First-principles data

Task: estimate the r2SCAN meta-GGA result for trigonal Ag7Sr4S8 (space group P3m1).
Answer: shear modulus 20 GPa and Young's modulus 54 GPa

Q: What does r2SCAN meta-GGA give for Ag3AlO4 (space group P-43n)?
A: The shear modulus is 27 GPa and the Young's modulus is 77 GPa.

Q: What does r2SCAN meta-GGA give for cubic Pa2Pb2O7 (space group Fd-3m)?
A: The shear modulus is 49 GPa and the Young's modulus is 130 GPa.

Task: estimate the r2SCAN meta-GGA result for ZrPtSi (space group Pnma).
Answer: shear modulus 109 GPa and Young's modulus 275 GPa

Q: What does r2SCAN meta-GGA give for rhombohedral magnesium hexafluorostannate (MgSnF6) (space group R-3)?
A: The shear modulus is 31 GPa and the Young's modulus is 63 GPa.

Task: estimate the r2SCAN meta-GGA result for hexagonal ordered Ti5Ge1.5Si1.5 (space group P-62m).
Answer: shear modulus 96 GPa and Young's modulus 235 GPa

Task: estimate the r2SCAN meta-GGA result for monoclinic Al3SbBr6 (space group P21).
Answer: shear modulus 5 GPa and Young's modulus 11 GPa

Task: estimate the r²SCAN+U result for triclinic Al2Ni2KGe2SbO12 (space group P-1).
Answer: shear modulus 36 GPa and Young's modulus 91 GPa